Nb5CN4 (R-3m), on the lattice of Hf5CN4 by DFT-PBEsol => electronic density of states near the Fermi level (within about 0.2 eV) 0.501 states/eV per atom